Simulation summary

At the DFT-r2SCAN level, Al4NP2As (Pmm2) (-1% [001] uniaxial strain) (remark: doubtful) shows a mean clamped-ion dielectric constant of 7.687 and a directionally averaged long-wavelength refractive index of 2.772.